Simulation summary

Al2In2N3Sb (Pm, no. 6) by HSE → density of states within about 0.4 eV of the Fermi level 0.092 states/eV per atom
ZrYSb (I4/mmm, no. 139) by GGA-PBEsol → density of states within about 0.4 eV of the Fermi level 0.884 states/eV per atom
Al9IrMo2 (P312, no. 149) by r²SCAN → density of states within about 0.4 eV of the Fermi level 0.310 states/eV per atom
Fe6BGe2 (P-62m, no. 189) by r²SCAN → density of states within about 0.4 eV of the Fermi level 0.450 states/eV per atom, spin polarisation near the Fermi level -63.09 %, largest spin moment on one atom 2.557 μB